Computed values

Formula, Space group, System, Functional, Mean distance to the nearest neighbour [Å], Shortest distance from C to its first shell of neighbours [Å], Longest distance from C to its first shell of neighbours [Å]
HfTa4C5, C2/m, +1.5% shear strain between [010] and [001], PBEsol, 2.215, 2.209, 2.278